ScNiAs (F-43m, #216) | r2SCAN | volume: 16.2 Å³ per atom
Sc2Mg7Sn (P4/mmm, #123) | BEEF-vdW | volume: 23.1 Å³ per atom
FeAl(AsO4)2 (C2/m, #12) | r²SCAN+U | volume: 11.1 Å³ per atom
RaScO3 (Pm-3m) | r2SCAN | volume: 15.1 Å³ per atom